First-principles data

one He atom on free-standing monolayer h-BN with a four-atom hole (one N and its three neighbours) whose 6 rim atoms each carry one H by r2SCAN+rVV10 (remark: r2SCAN+rVV10 missed its lab check on the few such cases measured) -> transition-state energy ETS for crossing the membrane, relative to the free gas 0.226 eV, E(physisorbed system) − E(clean surface) − E(free adsorbate) -0.018 eV, permeation barrier from the physisorbed state 0.244 eV
aluminum arsenide (#216), Tl_Al at the (111) intrinsic stacking fault, charge state 0 by PBEsol on r2SCAN geometries (remark: not checked against measurements) -> segregation energy at the site closest to the fault plane (negative = bound) -0.006 eV, minimum segregation energy among sites near the fault, negative if attractive -0.017 eV
SiCl₂ adsorbed on silanol-terminated α-quartz SiO₂(0001), 9.7 geminal Si–OH nm⁻², adsorbed as the whole molecule, 0.70 per square nanometre by RPBE-D3//r2SCAN+rVV10 (remark: the same calculation in r2SCAN+rVV10 missed its lab check) -> adsorption energy, defined as E(adsorbate/surface) − E(surface) − E(free adsorbate) -0.57 eV
tantalum nitride (#187), suspended (0001)-oriented film, 0.72 nm in thickness,, 5 atomic planes, Ta termination on each side, ordered N adsorption on the top surface at 6.7 atoms nm⁻², [11̄00] transport at 300 K by DFT-r2SCAN (remark: not checked against measurements; for the clean film: magnetic here, unlike the bulk, perhaps spuriously; for the clean film: functionals differ widely on its moments; for the clean film: not relaxed again in its lowest spin state; for the clean film: another spin state competes) -> ballistic conductance relative to the clean film along the same crystal direction 1.09
reaction CF3C(O)2CHC(CF3)O* → hfac* + O* on Cu(111), hfac: hexafluoroacetylacetonate by rev-vdW-DF2 (remark: this method missed its lab check) -> activation energy (Ea) relative to the adsorbed reactant state 0.37 eV
elementary step Rh(C₂H₅)Cl₂* → RhCl₂* + C₂H₅* on RhAl(110) with mixed Al/Rh termination by harmonic transition-state theory on rev-vdW-DF2 (remark: this method missed its lab check on barriers) -> log10 kf(200 °C) in s⁻¹ 4.5, log10 kf(300 °C) in s⁻¹ 5.9, log10 kf(400 °C) in s⁻¹ 6.9, log10 of the site-normalized backward rate constant in s⁻¹ at unit coverages, 300 °C 4.7
cyclo[CCH2CHCHCHCHCHCH] adsorbed on Si-terminated PtSi(011) (axes b < a < c) by optB88-vdW//rev-vdW-DF2 (remark: the same calculation in rev-vdW-DF2 missed its lab check) -> formation energy with CH₄(g) and H₂(g) as reference states 7.81 eV
zinc-blende Ge0.5Si0.5 (F-43m), gadolinium substitutional on germanium, μ_Gd = 0 eV and μ_Ge = 0 eV, referenced to the elements by r2SCAN with HSE06 band edges (remark: not converged with the cell's size; the guest's 4f shell is frozen; not checked against measurements) -> formation energy E_f of the defect with charge +1 for a Fermi level at the top of the valence band 2.11 eV, formation energy E_f of the defect with charge 0 for a Fermi level at the top of the valence band 2.38 eV, formation energy E_f of the defect with charge -1 for a Fermi level at the top of the valence band 2.77 eV, formation energy (EF = Eg/2) 2.22 eV
unmodified HfO₂(001) in the monoclinic phase, ordered monolayer of the amine C10H6F17N (R-NH2 → RNH2*, R = 1H,1H,2H,2H-perfluorodecyl) by r2SCAN+rVV10 on rev-vdW-DF2 geometries (remark: not checked against measurements; a small difference, which magnifies errors; at one density or more, includes a rearrangement of the surface) -> reaction energy per additional molecule as coverage goes from 1.90 to 2.53 nm⁻² (negative if favourable) -3.4 eV, reaction energy per additional molecule as coverage goes from 2.53 to 3.79 nm⁻² (negative if favourable) -2.1 eV
amorphous Si₃N₄ with 4.3 NH₂ and 4.3 NH per 100 Å² of surface, reaction N-H* + Ru(tmm)(CO)3 → N-Ru(CO)3(tmm·H)* (Ru(tmm)(CO)3 = tricarbonyl(trimethylenemethane)ruthenium) at a full inhibitor layer of benzenethiol (bound by PhSH + NH2* → C6H5S* + NH3; 3.4 per nm²), 1.16 nm² supercell by rev-vdW-DF2//r2SCAN+rVV10 (remark: not checked against measurements; from a constrained structure, not a true saddle; its edge-sharing tetrahedra may be unusually reactive; one patch of a glass that a learned potential made; the slab has a lower form) -> transition-state energy referenced to the reactants at infinite separation 3.53 eV, energy barrier with respect to the adsorbed state 3.95 eV, shift of the transition-state energy by the inhibitor, inhibited less uninhibited surface, each at its best site 3.14 eV
amorphous In-Zn oxide (In:Zn = 1:5), Zn atom (bonded to 4 O; 3.59 Å from the defect) at interstitial H (charge -1; as a hydroxyl; nearest metals Zn at 2.4 Å, Zn at 2.5 Å, In at 2.6 Å, Zn at 2.7 Å and In at 2.9 Å) by LAK on r2SCAN geometries (remark: such values missed their lab check; a learned potential made the glass; it may ionize in a larger cell; metals trap two of the electrons, and in HSE06 such forms are almost never as stable as charge +1) -> ⁶⁷Zn quadrupolar coupling constant C_Q 19.4 MHz
clean (111) facet of Rh, reaction MoCl5 → MoCl4* + Cl*, 0.99 nm² supercell by rev-vdW-DF2//r2SCAN+rVV10 (remark: not checked against measurements; its electronic state is in doubt; r2SCAN+rVV10's magnetism here may be an artefact) -> energy of the adsorbed products relative to the separated reactants, with surface annealing -4.59 eV
the gas-phase dissociative ionization e⁻ + Zn(NiPr2) → Zn⁺ + NiPr2 + 2 e⁻ by ωB97M-V//ωB97X-D3(BJ) (remark: not checked against measurements) -> thermodynamic energy threshold E_thr at 0 K 9.88 eV
uncovered (111) face of iridium, Cl atom (in Cl3OW; bonded to W) of reacted WOCl4 (split into Cl3OW (on Ir) and Cl (on Ir)), areal coverage of 0.98 per square nanometer by RPBE ΔSCF on r2SCAN+rVV10 geometries (remark: its lab check passed, but had no case like this; other products may be lower; a charge-transfer final state, so the main line may lie higher) -> chlorine 2p3/2 electron binding energy below the Fermi level after calibration against a single experimental peak 198.48 eV
amorphous In₂O₃ (a-In₂O₃), O atom (of a hydroxyl; neighbours In at 2.21 Å (which has 5 O), In at 2.22 Å (5 O), In at 2.28 Å (5 O); H at 0.972 Å; 0.97 Å from the defect) at an O vacancy holding two H (charge +2; as one H on metal and a hydroxyl; the missing O was bonded to 4 In; nearest metals In at 2.1 Å, In at 2.5 Å, In at 2.8 Å, In at 2.9 Å and In at 3.5 Å) by r2SCAN ΔSCF (remark: a learned potential made the glass; without the cell's charged background, about 0.2 eV higher per unit of positive charge) -> O 1s chemical shift in binding energy, referenced to the average of all O sites in the defect-free film 2.65 eV
cyclo[CH(SiH₂)CHCHCHCH]* -> (Cp)* + SiH₂* on Si-terminated TaSi₂(101̄2) by rev-vdW-DF2 (remark: not checked against measurements) -> reaction energy at infinite separation of the adsorbed species 0.40 eV